Calculated properties

## CuIr3 (Cmmm, no. 65)
PET-MAD-S 1.6 (machine-learned potential) results
softest optical mode frequency at q = 0 (negative if unstable): 62.07 cm-1

## Ru3Mo3Al2 (R32, no. 155)
PBEsol+DMFT results
largest persistent d-electron local moment in the paramagnet: 0.115 μ_B
largest instantaneous d-shell moment m_inst: 1.759 μ_B
ratio of the quasiparticle effective mass to the band mass: 1.147

## MgGeN2 (I-42d)
r2SCAN meta-GGA results
directional harmonic mean hole mass ⟨1/mh*⟩⁻¹: 0.590 m_0

## VMoGe4 (Cmmm, no. 65)
SevenNet-0 (machine-learned potential) results
formation energy from the elements: -0.15 eV atom⁻¹